First-principles data

We ran Meep, on r2SCAN with the gap of HSE06 on CaPbTi2O6 (space group Pmc21) and found that its zone efficiency of a planar lens at 633 nm is 54.3 %.
We ran Meep, on r2SCAN+rVV10 with the gap of HSE06 on BiGeTe3 (space group R-3) and found that its zone efficiency of a planar lens at 633 nm is 9.4 %.
When orthorhombic Mo1 N3 Y1 (space group #33) is calculated with Meep, on r2SCAN with the gap of HSE06, the zone efficiency of a planar lens at 633 nm is 78.2 %.
When orthorhombic K2 O3 Ti1 (space group #63) is calculated with Meep, on r2SCAN with the gap of HSE06, the zone efficiency of a planar lens at 633 nm is 16.7 %.